crystal, space group, system, functional, remark, result
"RhAl (CsCl prototype) with Al-for-Rh substitution at the asymmetric (3 4̄ 0)/(2 1̄1 10) CSL boundary (Σ75, 52.2°)", -, "lowest-energy configuration found, 6.01 antisites/nm²", r2SCAN + Landauer transport, this method missed its lab check on pure metals' clean boundaries; includes any change in the boundary's own structure, change in specific resistance relative to the clean grain boundary -0.62 fΩ m²
ZnF₂(110) with a single extra ZnF₂ formula unit, -, "reaction ZnCl2* → ZnCl2(g) at the added Zn atom (originally bonded to 5 F), 1.65 nm^2 surface supercell", ωB97M-V//r2SCAN+rVV10, not checked against measurements, energy cost of releasing the etch product from the surface into the gas phase 1.82 eV
two-atom system of uncharged Rh and Pd in free space, -, "lowest-energy state found, classical scattering from the repulsive branch, as a function of c.m. collision energy", scalar-relativistic PBE0, not checked against measurements, transport cross-section σtr at E = 100 eV 4.74 Å²; transport cross-section σtr at E = 300 eV 3.09 Å²; transport cross-section σtr at E = 1000 eV 1.81 Å²; transport cross-section σtr at E = 3000 eV 1.00 Å²
gas-phase dissociation CF3C≡CH → CF3CC + H, -, "parent molecule: 3,3,3-trifluoropropyne", PBE0-D3(BJ)//ωB97X-D3(BJ), not checked against measurements, dissociation energy at 0 K 5.69 eV
SrHgPb, P6₃mc, r2SCAN-relaxed structure, DFT (r2SCAN), -, "ρ₀λ product along a (constant mean free path approximation) 82.7 ×10⁻¹⁶ Ω m²; (ρ₀λ)_c, constant mean free path 99.4 ×10⁻¹⁶ Ω m²; resistivity scaling figure of merit ρλ (constant-λ approximation, from orientation-averaged σ) 87.6 ×10⁻¹⁶ Ω m²"
polar orthorhombic (Pca21) ZrO₂ with Y on 3.12% of the cation sites and Nb on 3.12% of the cation sites, -, "at zero stress, single quasirandom Zr₃₀YNbO₆₄ supercell without domain walls, tensor axes: 1 long axis, 3 along P (P = 0 in fluorite)", r2SCAN+rVV10, not checked against measurements, elastic constant C44 86 GPa; elastic constant C55 88 GPa; elastic constant C66 124 GPa
SiO₂/Si(110) interface with a nearby oxygen vacancy, -, "distance to interface 2 = 5.5 Å, in a-SiO₂, Si coordination number 2", TASK, one site in one model; shallow levels aren't counted, thermodynamically stable charge state across the entire band gap of Si 0.00 e
gas-phase reaction GeF(OH)3 → Ge(OH)3 + F, -, -, ωB97M(2)//PBE0-D3(BJ), -, bond dissociation enthalpy at 298 K 536.5 kJ mol⁻¹
amorphous InZnO_x (In/Zn = 5/1), -, "O atom (bonded to 4 In; 2.86 Å from the defect) at an O vacancy (charge +2; the missing O was bonded to 3 In; nearest metals In at 2.0 Å, In at 2.3 Å, In at 2.7 Å, In at 3.2 Å and In at 3.3 Å)", HSE06 on r2SCAN geometries, such values missed their lab check; a learned potential made the glass, ¹⁷O quadrupole coupling C_Q (eQV_zz/h) -1.59 MHz
Si₃H₈* → SiH₃SiH₂* + SiH₃* on hex. MoSi₂(101̄1) (Si-term.), -, -, optB88-vdW//rev-vdW-DF2, not checked against measurements; a bond is so stretched that an adsorbate may be little more than its pieces, "energy change of the surface reaction, each species adsorbed on its own -1.08 eV"
amorphous HfF4, -, "reaction Hf* + 4 F* + 4 SiBr4(g) → Hf vacancy + HfBr4(g) + 4 SiFBr3(g) at a top Hf atom (originally bonded to 6 F), 1.39 nm² cell", ωB97M-V//r2SCAN+rVV10, r2SCAN+rVV10 missed its lab check on which materials etch; one site of one small amorphous model, overall reaction energy per atom removed 1.68 eV
AlH2(CH3) adsorbed on Al/Sc-terminated Al3Sc(111), -, -, optB88-vdW//rev-vdW-DF2, "the same calculation in rev-vdW-DF2 missed its lab check; some starts fell apart, so it may be short-lived", E_ads (negative if bound) -1.92 eV; formation energy w.r.t. Al(s) + CH₄(g) + H₂(g) -0.51 eV